Calculated properties

CO2-III (Cmce) | r2SCAN+rVV10 | me*: 0.71 m_e